Calculated properties

tetragonal Ni-Cu-Al compound NiCu3Al (I4mm)
functional: LDA
near-Fermi-level density of states (DOS, window half-width ≈ 0.2 eV): 0.431 states/eV per atom

trigonal Zr2TiVS8 (zirconium titanium vanadium sulfide) (P-3m1)
functional: TASK
max. atomic spin moment ms: 1.558 μB

tetragonal Fe-Pd compound FePd8 (I4/mmm)
functional: SOGGA
net magnetic moment μ: 0.63 μB per atom

tetragonal Nb-Au compound Nb3Au (P4/nmm), on the lattice of Nb3Cu
functional: HSE12
calculated bandgap: 0.00 eV
observed: unstrained Nb3Au (phase not stated): band gap = 0 eV (a metal, no gap)

tetragonal Ti-Mn-Pd compound Ti4Mn3Pd (P4/mmm)
functional: SevenNet-l3i5 (machine-learned potential)
remark: without LO-TO splitting
highest phonon wavenumber at q = 0 (without LO–TO splitting): 254 cm⁻¹

CoCrH6 (R-3)
functional: PBEsol
max. atomic spin moment ms: 2.714 μB

rhombohedral BiVAs2 (bismuth vanadium arsenide) (R3m)
functional: HSE06
remark: doubtful: it includes the strain energy of another functional's geometry
E_form: -0.02 eV atom⁻¹

tetragonal Ti-Fe-Rh compound Ti4FeRh (P4/mmm)
functional: PET-OMat-S (machine-learned potential)
frequency of the lowest Γ-point optical mode (negative values denote imaginary frequencies): 104.6 cm⁻¹

NaAgSe (Cmme)
functional: MACE-MPA-0 (machine-learned potential)
remark: doubtful: it relaxed to a cell whose proportions differ from the given one's by over 8%
bulk modulus B: 24 GPa

monoclinic La2Mo4O15 (lanthanum molybdenum oxide) (P2_1/c), +1% biaxial strain in the (001) plane
functional: PBEsol
strain energy per atom: 0.775 meV/atom
mean biaxial stress (tension positive): 0.855 GPa

trigonal Ta2VSnSe8 (tantalum vanadium tin selenide) (P3m1), -3% uniaxial strain along [11-20], other dimensions held
functional: HSE06
net magnetic moment μ: 0.12 μB per atom

rhombohedral La2NiAlO6 (lanthanum nickel aluminum oxide) (R-3), spins ferromagnetic
functional: HSE06
near-Fermi-level density of states (DOS, window half-width ≈ 0.4 eV): 0.174 states/eV per atom
spin polarization near the Fermi level: 100 %
max. atomic spin moment ms: 1.199 μB

tetragonal Ag3PS4 (I-42m), -3% biaxial strain in the (001) plane
functional: PBEsol+D3
strain energy per atom: 5.428 meV/atom
mean biaxial stress (tension positive): -1.548 GPa

orthorhombic TaCoTe5 (tantalum cobalt telluride) (Cmcm)
functional: rVV10
cell volume per atom: 27.2 Å³ per atom

triclinic C5H7N11O6 (P-1)
functional: rVV10
calculated smallest direct gap: 1.538 eV

SrO2 (I4/mmm), at 6 GPa
functional: PBEsol
remark: doubtful
harmonic mean of the directional hole effective masses: 2.233 m_e